{"formula": "ABC-type thermal ALD of Rh on Rh(100) (A = Rh(CH2CHCH2)3, B = O2, C = H2)", "case": "doses: 10 Pa for 2 s then 100 Pa for 10 s then 100 Pa for 10 s, with 5 s purges", "xc": "a mean-field microkinetic model on rev-vdW-DF2 (worse than guessing on published processes)", "remark": "this model missed its lab check; the precursor already loosens a ligand as it lands; the model has no sink for the precursor's carbon, so any that stays limits growth; saturation is unsure, as dense layers rebuild the surface; self-limited growth", "net Rh growth per cycle (100 °C) [atoms/nm²]": 1.4, "net Rh growth per cycle (200 °C) [atoms/nm²]": 1.5, "net Rh growth per cycle (300 °C) [atoms/nm²]": 1.5, "net Rh growth per cycle (400 °C) [atoms/nm²]": 1.4}